hybrid DFT (HSE06) predicts that the (100) surface plane of Ta4Ga2N (space group Pbam, #55) (10.8 Å thin film) has a density of states within about 0.2 eV of the Fermi level of 0.407 states/eV per atom.